At the r²SCAN+D3(BJ) level, C2HCl5 in #62 (uniaxially strained by +2.4% along [001]) shows a largest Cl–ligand distance in the first coordination shell of 1.778 angstrom.

At the r²SCAN+D3(BJ) level, FeTeCl7 in P1 shows a largest Cl–ligand distance in the first coordination shell of 2.332 angstrom.

At the HSE06+D3 level, C3H9ClSi in P21/m (+3% biaxial strain in the (100) plane) shows a largest Cl–ligand distance in the first coordination shell of 2.099 angstrom and an out-of-plane strain normal to (100) of -1.292 %.

According to HSE06+D3, C6Al2Cl10N2S4 in #2 has a largest Cl–ligand distance in the first coordination shell of 2.169 angstrom.